DFT results

1. Ti-Mo-Co compound TiMo2Co (Imm2): PBEsol+DMFT largest persistent d-electron local moment in the paramagnet 0.684 Bohr magnetons, instantaneous d-shell moment (maximum over sites) 1.774 Bohr magnetons, quasiparticle mass renormalisation 1.725